one-shot HSE06 on r2SCAN+rVV10 orbitals and geometries gives a free-standing (100) film of 6 cation layers cut from monoclinic (P21/c) ZrO2 (with 4 H2O taken up on each face per 28 Å² cell) (remark: not checked against measurements; some molecules are loosely bound and turn easily; sensitive to the arrangement of H) an IP − IP_bare (each from the bulk valence band edge and averaged over both faces) of -0.05 eV.